Q: What does ωB97M-V/SMD//B3LYP-D4 give for the wet-etch step in which F⁻(aq) cleaves the B-O bond of BF2-OSi(OH)3 (model cluster for borosilicate glass) (plus 3 explicit H2O, etchant conc. 1 M, proceeding associatively) (remark: this method missed its lab check)?
A: The relative electronic energy of the adduct intermediate (separated reactants set to zero) is -128.7 kJ/mol.